Computed values

| formula | space group | functional | mean plasma energy ħω_p [eV] |
|---|---|---|---|
| Mg₂PbN | #63 | r2SCAN, from the Fermi surface | 4.71 |